DFT results

formula	case	functional	remark	result
reaction Al(iPr-amd)* → Al* + iPr-amd* on Al/Cu-terminated θ-CuAl2(101)	iPr-amd: N,N'-diisopropylacetamidinate	optB88-vdW//rev-vdW-DF2	the same calculation in rev-vdW-DF2 missed its lab check; the saddle has no imaginary mode on a rigid slab; the surface itself rearranges	activation barrier from the adsorbed reactant 0.54 eV
CF₂C(O)CHC(CF₃)O elimination step Cu(CF₂C(O)CHC(CF₃)O)* ⟶ Cu* + CF₂C(O)CHC(CF₃)O* on an η2-CuAl(001) slab with mixed Al/Cu termination (lattice axes b < c < a)	-	r²SCAN+rVV10//rev-vdW-DF2	the same calculation in rev-vdW-DF2 missed its lab check; DFT didn't follow the whole path	activation barrier from the adsorbed reactant 0.82 eV
reaction O₂* → 2 O* on Ir(111) precovered with 2.5 Me-amd per nm²	1.61 nm² cell, Me-amd: N,N'-dimethylacetamidinate	optB88-vdW//rev-vdW-DF2	the same calculation in rev-vdW-DF2 missed its lab check on clean surfaces' barriers; an adsorbed state may be short-lived	activation barrier from the adsorbed reactant 0.03 eV
reaction Zr(cyclo[CCHCHCHCH])Cl3* → ZrCl3* + cyclo[CCHCHCHCH]* on Si-terminated ZrSi2(021) (axes c < a < b)	-	rev-vdW-DF2	this method missed its lab check; close to its periodic image, so may depend on the cell's size; DFT didn't follow the whole path	activation barrier from the adsorbed reactant 0.84 eV
acac-release step BH₂OC(CH₃)(CHC(CH₃)(O))* ⟶ acac* + BH₂* at the Ni(111) surface	acac: acetylacetonate	rev-vdW-DF2	this method missed its lab check; a lower, chelated state may have been missed	activation barrier from the adsorbed reactant 0.83 eV
Si₂Cl₆* → SiCl₂SiCl₃* + Cl* on Co/Si-terminated CoSi(100) with 2.6 Me-amd per nm²	1.56 nm² cell, Me-amd: N,N'-dimethylacetamidinate	rev-vdW-DF2	this method missed its lab check on clean surfaces' barriers; the saddle has no imaginary mode on a rigid slab	activation barrier from the adsorbed reactant 0.13 eV; energy of the transition state relative to the gas-phase reactant -1.21 eV
reaction Ni(CH₂CHCH₂)* → Ni* + CH₂CHCH₂* on Al-terminated Ni₂Al₃(10-11)	-	optB88-vdW//rev-vdW-DF2	the same calculation in rev-vdW-DF2 missed its lab check	activation barrier from the adsorbed reactant 0.74 eV
the reaction SiBrCl3* → SiBrCl2* + Cl* on Si/Ti-terminated C54-TiSi2(131) (axes a < b < c)	-	rev-vdW-DF2	this method missed its lab check	activation barrier from the adsorbed reactant 0.03 eV; energy of the transition state relative to the gas-phase reactant -0.90 eV
CH₃C(O)CHC(CH₂)O(ads) → CH₂C(O)CHC(CH₂)O(ads) + H(ads) on the Rh(100) surface	-	r²SCAN+rVV10//rev-vdW-DF2	the same calculation in rev-vdW-DF2 missed its lab check	activation barrier from the adsorbed reactant 0.20 eV
MeC(NMe)(NHMe)* → MeC(NMe)2* + H* on Co/Si-terminated CoSi₂(110)	HMe-amd: N,N'-dimethylacetamidine, Me-amd: N,N'-dimethylacetamidinate	rev-vdW-DF2	this method missed its lab check	activation barrier from the adsorbed reactant 0.72 eV; energy of the transition state relative to the gas-phase reactant -1.17 eV
SiH₂Cl₂* → SiH₂Cl* + Cl*, Ni/Si-terminated NiSi(111), 0.6 iPr-dad nm⁻² precoverage	1.54 nm² cell, iPr-dad: 1,4-diisopropyl-1,4-diazabutadiene	RPBE//rev-vdW-DF2	the path may rise further; only an estimate, as no saddle converged; the reactant is unbound in this method, so this means little	activation barrier from the adsorbed reactant 0.40 eV
SiH₂CH₃(ads) → CH₃(ads) + SiH₂(ads) on Mo/Si-terminated t-MoSi₂(110)	-	optB88-vdW//rev-vdW-DF2	the same calculation in rev-vdW-DF2 missed its lab check	activation barrier from the adsorbed reactant 1.15 eV
AlCl₃* dissociation into AlCl₂* and Cl* on Al-terminated RuAl(100) with 13.0 preadsorbed F atoms per nm²	supercell area of 1.07 nm²	RPBE//rev-vdW-DF2	the surface itself rearranges; the layer rearranges into a higher form than its reference, and a lower one may exist; the barrier may be too high, as the path starts above the reactants' lowest state; the saddle has no imaginary mode on a rigid slab	activation barrier from the adsorbed reactant 0.62 eV
Al(acac)(CH₃)₂* = Al(CH₃)₂* + acac* over Cu(111)	acac: acetylacetonate	r²SCAN+rVV10//rev-vdW-DF2	the same calculation in rev-vdW-DF2 missed its lab check; DFT didn't follow the whole path	activation barrier from the adsorbed reactant 1.29 eV; energy of the transition state relative to the gas-phase reactant 0.34 eV
CH₃CHNH(ads) → CH₃CNH(ads) + H(ads) on the Pt(111) surface	-	rev-vdW-DF2	this method missed its lab check	activation barrier from the adsorbed reactant 0.68 eV; energy of the transition state relative to the gas-phase reactant -0.82 eV
reaction CH₃OH* → CH₃* + OH* on Ru(0001) precovered with 1.9 (Cp) per nm²	supercell area of 1.59 nm²	r²SCAN+rVV10//rev-vdW-DF2	the same calculation in rev-vdW-DF2 missed its lab check on clean surfaces' barriers	activation barrier from the adsorbed reactant 1.80 eV; reverse activation barrier from the separately adsorbed products 2.84 eV; energy of the transition state relative to the gas-phase reactant 1.04 eV